Calculated properties

crystal  symmetry  case  method  remark  result
2H-molybdenum(IV) telluride  -  N<sub>Te</sub> center  HSE  -  distance from the N atom to its nearest neighbour, Mo (charge 0) 1.97 Å; displacement of the N atom from the lattice site (charge 0) 0.95 Å; distance from the N atom to its nearest neighbour, Mo (charge -1) 1.97 Å; displacement of the N atom from the lattice site (charge -1) 0.92 Å
3C-SiC  F-43m  vacancy of C next to a vacancy of C, in its lowest form at each charge  HSE  not checked against measurements  lowest principal value of the elastic dipole (positive if it expands the crystal) (charge 0) -26.8 eV; middle principal value of the elastic dipole (positive if it expands the crystal) (charge 0) 3.4 eV; highest principal value of the elastic dipole (positive if it expands the crystal) (charge 0) 12.6 eV
the first transition state in the aqueous cleavage of the Si-N bond of Si(NHSiH3)2F-NHSiH3 (a cluster model of silicon nitride) by water (helped by F⁻)  -  3 further explicit waters, etchant at 1 mol/L, associative path; at this point: Si-O forms and H transfer  B3LYP-D4/C-PCM  -  Si-N distance (bond to the leaving group) 1.713 Å; magnitude of the imaginary frequency 52 cm-1; Si-O distance (forming bond) 2.617 Å; angle between the forming bond and the bond to the leaving group 82 degrees
Be + Sc system (two neutral atoms in free space)  -  zero of energy at infinitely separated atoms, lowest electronic state obtained  scalar-relativistic MP2  not checked against measurements  interaction energy (0.07 Å apart) 10724.4 eV; interaction energy (0.1 Å apart) 6351.8 eV; interaction energy (0.125 Å apart) 4478.9 eV; interaction energy (0.15 Å apart) 3326.4 eV; interaction energy (0.2 Å apart) 2012.3 eV; interaction energy (0.25 Å apart) 1295.2 eV
hydroxylated monoclinic HfO<sub>2</sub> (-111) facet with 2.3 terminal OH and 2.3 μ-OH groups per nm²  -  C atom (in C10H10ClHf; bonded to H, 2 C and Hf; one of 10 alike) of the adsorbed product of the step O-H* + HfCp2Cl2 → O-Hf(C5H5)2Cl* + HCl, adsorbate coverage of 0.76 per nm²  HSE06 ΔSCF on r2SCAN+rVV10 geometries  its lab check passed, but had no case like this; the product may have lower forms  core-level C 1s binding energy (from the vacuum level of the adsorbate-free surface, calibrated to one measured line) 290.04 eV
zinc-blende AlAs  F-43m  C on Al's site, with the pure elements as reservoirs  rev-vdW-DF2 with HSE06 band edges  not checked against measurements  formation energy with Fermi level in mid gap 4.84 eV; most stable charge with Fermi level in mid gap 1 e
single Pt atom on freestanding 1T-TiS<sub>2</sub> monolayer with one S vacancy in the top S layer  -  at the saddle point for penetration through the sheet  r2SCAN+rVV10  the spin state depends on the k-mesh  Hirshfeld moment of Pt 0.24 μB; net spin moment 0.95 μB
Al3 Ru2  #139  V<sub>Ru</sub> center  PBEsol + defect scattering theory  not checked against measurements  residual resistivity in the dilute limit (averaged over directions) 25.6 μΩ cm per at.%
bare Ru(0001)  -  reaction Hf(NMe2)4 → Hf(NMe2)3* + NMe2* (Hf(NMe2)4 = tetrakis(dimethylamido)hafnium) at a full inhibitor layer of butanoic acid (bound by nPrCOOH → C4H7O2* + ½ H2; 6.3 per nm²), 1.57 nm² cell, gas at 10 Pa  transition-state theory on r2SCAN+rVV10  not checked against measurements; a structure isn't fully relaxed; a surface atom is drawn up, over an unknown barrier; from a constrained structure, not a true saddle; the final products' energy is unknown; the inhibitors move aside, over an unknown barrier; with estimated vibrations  log10 of the net rate per site in s⁻¹, ignoring competing reactions (150 °C) -88.3; log10 of the net rate per site in s⁻¹, ignoring competing reactions (250 °C) -72.7; log10 of the net rate per site in s⁻¹, ignoring competing reactions (350 °C) -62.1
freestanding (112)-oriented tetragonal ZrO<sub>2</sub> (P42/nmc) thin film with a thickness of 8 cation layers  -  both surfaces with 1 × (2 Cl in place of one O) per 37 Å² cell each, indexed to a 3.6 Å × 3.6 Å × 5.2 Å cell  one-shot HSE06 on r2SCAN+rVV10 orbitals and geometries  not checked against measurements  energy of the crystal that it was cut from relative to the bulk monoclinic (P21/c) phase 96.6 meV per cation
β-Si<sub>3</sub>N<sub>4</sub>(0001) bearing 6.0 NH<sub>2</sub> groups and 6.0 NH groups per nm²  -  reaction N-SiH3* + NH3 → N-SiH2(NH2)* + H2 (co-reactant's ligand exchange; following N-H* + SiH3(NiPr2) → N-SiH3* + HNiPr2; the grafted Si is bonded to one NH of the surface), slab model with a 1.50 nm² lateral cell  r2SCAN+rVV10  -  zero-point correction to the activation barrier (from the adsorbed state) 0.06 eV; zero-point correction to the transition-state energy (relative to the separated reactants) 0.11 eV; zero-point correction to the adsorption energy before reaction 0.06 eV; zero-point correction to the reaction energy (from the separated reactants to the separated products) -0.14 eV
non-crystalline In–Ga–Zn oxide with [In]:[Ga]:[Zn] = 2:3:1  -  Ga atom (bonded to 4 O at 1.81 to 1.90 Å) (the higher in coupling of 2 such), quenched sample no. 2, free of defects  r²SCAN  such values missed their lab check; a learned potential made the glass  quadrupole coupling C_Q of ⁷¹Ga 19.5 MHz; field-gradient asymmetry η 0.25
p-OSG (SiCOH) with 2 CH3 per 3 Si (cell composition Si<sub>27</sub>C<sub>18</sub>O<sub>45</sub>H<sub>54</sub>)  -  reaction Si-CH3 + NH3 → Si-NH2 + CH4 of one molecule with one Si-CH3 bond, site selected as typical, Si–C distance 1.84 Å, first shell of 3 O and 1 C for the attacked Si, 3 H and 1 Si for the leaving C, Si–C–neighbor angles 111°, 111°, 112°  transition-state theory on r2SCAN+rVV10  not checked against measurements; the glass is a bond-switching model; no tunnelling or back reaction  log10 of the prefactor in s⁻¹ (including the zero-point term, 25 °C) 12.7; log10 of the rate constant in s⁻¹ (once the molecule is beside the bond, 400 °C) -7.2; log10 of the rate per bond in s⁻¹ (in equilibrium with the gas at 1 bar, 400 °C) -11.0; log10 of the prefactor in s⁻¹ (including the zero-point term, 400 °C) 11.6; log10 of the rate constant in s⁻¹ (once the molecule is beside the bond, 900 °C) 0.5; log10 of the rate per bond in s⁻¹ (in equilibrium with the gas at 1 bar, 900 °C) -3.8
non-crystalline In–Ga–Zn oxide with [In]:[Ga]:[Zn] = 4:2:3  -  In atom (with a share of the trapped electrons; neighbours O at 2.10, 2.15, 2.17 and 2.29 Å; nearest metal Zn at 3.18 Å; 3.62 Å from the defect) at interstitial H (charge -1; as a hydroxyl; nearest metals Zn at 2.3 Å, Zn at 2.5 Å, Zn at 2.7 Å, In at 2.7 Å and In at 2.8 Å)  r2SCAN ΔSCF  not checked against measurements; a learned potential made the glass; it may ionize in a larger cell; metals trap two of the electrons, and in HSE06 such forms are almost never as stable as charge +1; without the cell's charged background, about 0.2 eV higher per unit of positive charge  core-level In 3d binding-energy shift (relative to its element's mean in the defect-free film) -0.96 eV
CHCHCH adsorbed on Co/Si-terminated CoSi2(110)  -  -  rev-vdW-DF2  this method missed its lab check  formation energy (against CH4(g) and H2(g)) 2.12 eV
uncovered (111) face of rhodium  -  surface Rh atom (bonded to 9 Rh, and to N of the adsorbate; 0.1 Å above the adsorbate-free surface's top heavy atom; one of 4 alike) beside reacted Sn(NMe2)4 (split into C6H18N3Sn (on Rh) and C2H6N (on Rh)), adsorbate coverage of 1.01 per nm²  r2SCAN+rVV10  other products may be lower  shortest bond length Rh-Rh 2.59 Å; longest bond length Rh-Rh 2.77 Å; bond length Rh-N (to the adsorbate) 2.14 Å
reaction Ti(N(CH3)2)3(Cp)* → Ti(cyclo[CCHCHCHCH])(N(CH3)2)3* + H* on Si-terminated C49-TiSi2(021) (axes a < c < b)  -  -  harmonic transition-state theory on optB88-vdW//rev-vdW-DF2  the same calculation in rev-vdW-DF2 missed its lab check on barriers  log10 of the forward rate constant in s⁻¹ (200 °C) 4.2; log10 of the forward rate constant in s⁻¹ (300 °C) 5.7; log10 of the forward rate constant in s⁻¹ (400 °C) 6.7; log10 of the backward rate constant in s⁻¹ (300 °C, per site at unit coverages) 3.0; log10 of the reaction probability per collision from the gas (300 °C) -4.0
missing O atom with 2 H atoms added, near the boundary of monoclinic HfO<sub>2</sub>(001) on amorphous SiO<sub>2</sub>  -  m-HfO<sub>2</sub> side of interface 1, defect-interface separation 1.5 Å  HSE  one site in one model  net spin moment (charge state 0) 0.00 μB
non-crystalline In–Ga–Zn oxide with [In]:[Ga]:[Zn] = 2:1:1  -  H atom (neighbours In at 1.78 Å (which has 4 O), Zn at 1.88 Å (4 O); nearest O at 2.52 and 2.63 Å) at an O vacancy holding one H (charge -1; as H on metal; the missing O was bonded to 3 In and 1 Zn; nearest metals In at 2.0 Å, In at 2.1 Å, Zn at 2.3 Å, In at 2.5 Å and Zn at 3.3 Å)  LAK on r2SCAN geometries  such values missed their lab check, which had only other elements; a learned potential made the glass; it may ionize in a larger cell; metals trap two of the electrons, and in HSE06 such forms are almost never as stable as charge +1; includes a lasting rearrangement of the glass  quadrupole coupling C_Q of ²H 0.055 MHz; field-gradient asymmetry η 0.26
the gas-phase reaction GaMe2(OiPr) → GaMe(OiPr) + Me  -  -  ωB97M(2)//PBE0-D3(BJ)  not checked against measurements  bond dissociation enthalpy at 298 K 319.4 kJ/mol
non-crystalline In–Ga–Zn oxide with [In]:[Ga]:[Zn] = 10:1:1  -  H atom (of a hydroxyl; nearest O at 0.971 and 2.00 Å; its O has In at 2.19 Å (which has 6 O), In at 2.19 Å (7 O), In at 2.40 Å (6 O)) at interstitial H (charge -1; as a hydroxyl; nearest metals Ga at 2.4 Å, In at 2.4 Å, Zn at 2.6 Å, In at 2.8 Å and In at 3.1 Å)  LAK on r2SCAN geometries  such values missed their lab check, which had only other elements; a learned potential made the glass; metals trap two of the electrons, and in HSE06 such forms are almost never as stable as charge +1; includes a lasting rearrangement of the glass  quadrupole coupling C_Q of ²H 0.272 MHz; field-gradient asymmetry η 0.06
bare Mo(110)  -  ordered monolayer of the phosphonic acid C10H6F17O3P (R-PO(OH)2 → RPO3* + H2, R = 1H,1H,2H,2H-perfluorodecyl), 2.38 molecules per nm², 1 per cell  rev-vdW-DF2  this kind of calculation missed its lab check  monolayer thickness (from the uncoated surface's top atom to the molecules', not counting H) 12.0 Å
the gas-phase dissociation RuI2(CO)4⁻ (in loosely held pieces) → RuI(CO)4⁻ + I  -  -  ωB97M-V//ωB97X-D3(BJ)  not checked against measurements  dissociation energy at 0 K 1.19 eV
wurtzite GaN  P63mc  As on N's site next to a vacancy of Ga, charge -2, spin 1/2, about Cs symmetry, nucleus: Ga with 4 N at 1.87 to 1.97 Å, 3.38 Å from the atom with the most spin, mean of 2 alike  PBEsol on HSE06 geometries  the isotropic part lacks core polarization  isotropic ⁶⁹Ga hyperfine coupling a -18.4 MHz; axial ⁶⁹Ga hyperfine coupling b (A∥ = a + 2b) -0.39 MHz